Calculated properties

monolayer of MoSe₂ atop a polar In₂S₃ monolayer isostructural with α-In₂Se₃, 2×2 on √3×√3 cells, rotated by 30°, the polar layer strained to fit / r²SCAN+rVV10 (remark: not checked against measurements) / magnitude of the electrostatic potential drop across a lone α-In₂Se₃-type In₂S₃ layer on this lattice: 1.664 V